Task: estimate the DFT (r2SCAN) result for La$_2$NiGeN (P2$_1$/m).
Answer: magnitude of C$_Q$(Ge) 29.2 MHz, highest pure quadrupole resonance frequency of germanium 4.82 MHz, principal EFG component V$_{zz}$ at the N site -0.54 ×10²¹ V/m², asymmetry parameter of the electric field gradient at N 0.19, magnitude of C$_Q$(N) 0.267 MHz and highest pure quadrupole resonance frequency of nitrogen 0.213 MHz

Q: What does DFT (r2SCAN) give for Ti$_2$Fe$_2$CoIrAl$_2$ (P-4m2)?
A: The magnitude of C$_Q$(Co) is 3.58 MHz, the highest pure quadrupole resonance frequency of cobalt is 0.767 MHz, the principal EFG component V$_{zz}$ at the Al site is 0.37 ×10²¹ V/m², the asymmetry parameter of the electric field gradient at Al is 0.88, the magnitude of C$_Q$(Al) is 1.31 MHz and the highest pure quadrupole resonance frequency of aluminum is 0.353 MHz.

Q: What does DFT (r2SCAN) give for Sr$_2$PdGaN (P2$_1$/m)?
A: The magnitude of C$_Q$(N) is 1.06 MHz and the highest pure quadrupole resonance frequency of nitrogen is 0.904 MHz.

Task: estimate the r2SCAN+rVV10 result for KReH$_2$Cl$_8$ (P-1).
Answer: magnitude of C$_Q$(Re) 822 MHz, highest pure quadrupole resonance frequency of rhenium 245 MHz, principal EFG component V$_{zz}$ at the H site 2.09 ×10²¹ V/m², asymmetry parameter of the electric field gradient at H 0.01, magnitude of C$_Q$(H) 0.144 MHz and highest pure quadrupole resonance frequency of hydrogen 0.109 MHz

Task: estimate the DFT (r2SCAN) result for Zr2PdCu3In2 (P-4m2).
Answer: magnitude of C$_Q$(Pd) 6.83 MHz, highest pure quadrupole resonance frequency of palladium 2.05 MHz, principal EFG component V$_{zz}$ at the In site -1.93 ×10²¹ V/m², asymmetry parameter of the electric field gradient at In 0.91, magnitude of C$_Q$(In) 36.0 MHz and highest pure quadrupole resonance frequency of indium 5.58 MHz

Q: What does DFT (r2SCAN) give for KInGe$_2$O$_6$ (C2/c)?
A: The magnitude of C$_Q$(In) is 62.8 MHz, the highest pure quadrupole resonance frequency of indium is 9.71 MHz, the principal EFG component V$_{zz}$ at the Ge site is -8.16 ×10²¹ V/m², the asymmetry parameter of the electric field gradient at Ge is 0.24, the magnitude of C$_Q$(Ge) is 38.7 MHz and the highest pure quadrupole resonance frequency of germanium is 6.42 MHz.

Q: What does DFT (r2SCAN) give for CaGa2As2 (R-3m)?
A: The magnitude of C$_Q$(Ga) is 27.2 MHz, the highest pure quadrupole resonance frequency of gallium is 13.6 MHz, the principal EFG component V$_{zz}$ at the As site is -8.01 ×10²¹ V/m², the asymmetry parameter of the electric field gradient at As is 0.00, the magnitude of C$_Q$(As) is 60.3 MHz and the highest pure quadrupole resonance frequency of arsenic is 30.1 MHz.

Q: What does DFT (r2SCAN) give for Nb1 Pt6 V1 (P4/mmm)?
A: The magnitude of C$_Q$(V) is 1.36 MHz and the highest pure quadrupole resonance frequency of vanadium is 0.292 MHz.

Q: What does DFT (r2SCAN) give for Hf3NiPt2Zn3 (P-62m)?
A: The magnitude of C$_Q$(Ni) is 5.44 MHz, the highest pure quadrupole resonance frequency of nickel is 2.72 MHz, the principal EFG component V$_{zz}$ at the Zn site is 0.84 ×10²¹ V/m², the asymmetry parameter of the electric field gradient at Zn is 0.86, the magnitude of C$_Q$(Zn) is 2.48 MHz and the highest pure quadrupole resonance frequency of zinc is 0.670 MHz.

Task: estimate the DFT (r2SCAN) result for Ti$_2$Mo (C2/m).
Answer: magnitude of C$_Q$(Mo) 5.03 MHz and highest pure quadrupole resonance frequency of molybdenum 1.48 MHz

Q: What does DFT (r2SCAN) give for Ti$_2$VAuC (P4/mmm)?
A: The magnitude of C$_Q$(V) is 14.1 MHz, the highest pure quadrupole resonance frequency of vanadium is 3.01 MHz, the principal EFG component V$_{zz}$ at the C site is -0.63 ×10²¹ V/m² and the asymmetry parameter of the electric field gradient at C is 0.11.

Task: estimate the DFT (r2SCAN) result for ZrTi$_2$AuO (P4/mmm).
Answer: magnitude of C$_Q$(Ti) 8.15 MHz, highest pure quadrupole resonance frequency of titanium 1.69 MHz, principal EFG component V$_{zz}$ at the O site 0.42 ×10²¹ V/m², asymmetry parameter of the electric field gradient at O 0.63, magnitude of C$_Q$(O) 0.260 MHz and highest pure quadrupole resonance frequency of oxygen 0.073 MHz

Task: estimate the DFT (r2SCAN) result for Sc2TaCo3 (Cmmm).
Answer: magnitude of C$_Q$(Ta) 632 MHz and highest pure quadrupole resonance frequency of tantalum 123 MHz

Q: What does r2SCAN+U+rVV10 give for Cs$_2$LiMnCl$_6$ (C2/m)?
A: The magnitude of C$_Q$(Li) is 0.069 MHz, the highest pure quadrupole resonance frequency of lithium is 0.036 MHz, the principal EFG component V$_{zz}$ at the Mn site is -4.76 ×10²¹ V/m², the asymmetry parameter of the electric field gradient at Mn is 0.02, the magnitude of C$_Q$(Mn) is 38.0 MHz and the highest pure quadrupole resonance frequency of manganese is 11.4 MHz.

Q: What does DFT (r2SCAN) give for CaEu$_2$V$_2$O$_8$ (R-3m)?
A: The magnitude of C$_Q$(Eu) is 663 MHz, the highest pure quadrupole resonance frequency of europium is 199 MHz, the principal EFG component V$_{zz}$ at the V site is -0.26 ×10²¹ V/m², the asymmetry parameter of the electric field gradient at V is 0.00, the magnitude of C$_Q$(V) is 0.330 MHz and the highest pure quadrupole resonance frequency of vanadium is 0.071 MHz.

Task: estimate the DFT (r2SCAN) result for ZrGa2Al (I-4m2).
Answer: magnitude of C$_Q$(Al) 5.00 MHz and highest pure quadrupole resonance frequency of aluminum 1.50 MHz

Task: estimate the r2SCAN+rVV10 result for SrCuMnTe$_3$ (P2$_1$/m).
Answer: magnitude of C$_Q$(Cu) 5.19 MHz, highest pure quadrupole resonance frequency of copper 2.79 MHz, principal EFG component V$_{zz}$ at the Mn site -0.32 ×10²¹ V/m², asymmetry parameter of the electric field gradient at Mn 0.81, magnitude of C$_Q$(Mn) 2.52 MHz and highest pure quadrupole resonance frequency of manganese 0.688 MHz

Task: estimate the DFT (r2SCAN) result for CuCo$_3$Pd$_2$Se$_8$ (R3m).
Answer: magnitude of C$_Q$(Co) 22.7 MHz and highest pure quadrupole resonance frequency of cobalt 4.81 MHz

Task: estimate the r2SCAN+rVV10 result for BaLaS2F (P4/nmm).
Answer: magnitude of C$_Q$(La) 65.1 MHz, highest pure quadrupole resonance frequency of lanthanum 14.0 MHz, principal EFG component V$_{zz}$ at the F site 0.81 ×10²¹ V/m² and asymmetry parameter of the electric field gradient at F 0.00

Q: What does r2SCAN+rVV10 give for ScTa$_2$S$_6$ (C2/m)?
A: The magnitude of C$_Q$(Ta) is 908 MHz and the highest pure quadrupole resonance frequency of tantalum is 192 MHz.

Task: estimate the DFT (r2SCAN) result for NaLiCu2F8 (I422).
Answer: magnitude of C$_Q$(Li) 0.020 MHz, highest pure quadrupole resonance frequency of lithium 0.010 MHz, principal EFG component V$_{zz}$ at the Cu site -24.3 ×10²¹ V/m², asymmetry parameter of the electric field gradient at Cu 0.03, magnitude of C$_Q$(Cu) 129 MHz and highest pure quadrupole resonance frequency of copper 64.5 MHz

Task: estimate the r2SCAN+rVV10 result for CsThBS$_4$ (P2$_1$/m).
Answer: magnitude of C$_Q$(Th) 2231 MHz, highest pure quadrupole resonance frequency of thorium 625 MHz, principal EFG component V$_{zz}$ at the B site 0.36 ×10²¹ V/m², asymmetry parameter of the electric field gradient at B 0.82, magnitude of C$_Q$(B) 0.356 MHz and highest pure quadrupole resonance frequency of boron 0.197 MHz

Task: estimate the r2SCAN+rVV10 result for Cs1 Rb1 Te3 Ti1 (C2/m).
Answer: magnitude of C$_Q$(Rb) 6.35 MHz, highest pure quadrupole resonance frequency of rubidium 3.33 MHz, principal EFG component V$_{zz}$ at the Ti site 4.03 ×10²¹ V/m², asymmetry parameter of the electric field gradient at Ti 0.23, magnitude of C$_Q$(Ti) 24.0 MHz and highest pure quadrupole resonance frequency of titanium 5.13 MHz

Task: estimate the r2SCAN+U result for Sr$_2$Cu$_2$FeAlO$_7$ (Ima2).
Answer: magnitude of C$_Q$(Al) 9.69 MHz and highest pure quadrupole resonance frequency of aluminum 2.90 MHz

Task: estimate the r2SCAN+rVV10 result for RbKHfTe$_3$ (P2$_1$/m).
Answer: magnitude of C$_Q$(K) 2.18 MHz, highest pure quadrupole resonance frequency of potassium 1.10 MHz, principal EFG component V$_{zz}$ at the Hf site -8.24 ×10²¹ V/m², asymmetry parameter of the electric field gradient at Hf 0.11, magnitude of C$_Q$(Hf) 671 MHz and highest pure quadrupole resonance frequency of hafnium 144 MHz

Q: What does DFT (r2SCAN) give for KAlP (C2/m)?
A: The magnitude of C$_Q$(Al) is 4.93 MHz, the highest pure quadrupole resonance frequency of aluminum is 1.40 MHz, the principal EFG component V$_{zz}$ at the P site is -1.78 ×10²¹ V/m² and the asymmetry parameter of the electric field gradient at P is 0.05.

Task: estimate the DFT (r2SCAN) result for Sr$_2$IrIn$_6$ (P-3m1).
Answer: magnitude of C$_Q$(In) 235 MHz and highest pure quadrupole resonance frequency of indium 39.1 MHz

Task: estimate the DFT (r2SCAN) result for BaSr$_3$Zn$_4$ (P4/mmm).
Answer: magnitude of C$_Q$(Zn) 2.51 MHz and highest pure quadrupole resonance frequency of zinc 0.673 MHz

Q: What does r2SCAN+rVV10 give for C$_{13}$H$_{10}$Br$_2$FNO (P-1)?
A: The magnitude of C$_Q$(N) is 1.04 MHz, the highest pure quadrupole resonance frequency of nitrogen is 0.841 MHz, the principal EFG component V$_{zz}$ at the F site is 27.1 ×10²¹ V/m² and the asymmetry parameter of the electric field gradient at F is 0.22.

Q: What does r2SCAN+rVV10 give for Ta$_3$VSe$_8$ (R-3m)?
A: The magnitude of C$_Q$(V) is 4.22 MHz and the highest pure quadrupole resonance frequency of vanadium is 0.902 MHz.

Task: estimate the DFT (r2SCAN) result for Sr$_2$LaZn$_2$ (P4/mbm).
Answer: magnitude of C$_Q$(La) 28.9 MHz, highest pure quadrupole resonance frequency of lanthanum 6.19 MHz, principal EFG component V$_{zz}$ at the Zn site -3.85 ×10²¹ V/m², asymmetry parameter of the electric field gradient at Zn 0.52, magnitude of C$_Q$(Zn) 11.4 MHz and highest pure quadrupole resonance frequency of zinc 3.25 MHz

Task: estimate the DFT (r2SCAN) result for FePS (Pmn2$_1$).
Answer: magnitude of C$_Q$(S) 13.5 MHz and highest pure quadrupole resonance frequency of sulfur 6.76 MHz